| compound | symmetry | case | method | adsorption energy of intact H2 from a machine-learned potential, with geometries optimized by the same potential [eV] |
|---|---|---|---|---|
| B2 PdCu | Pm-3m, no. 221 | (110) surface | PET-MAD | -0.29 |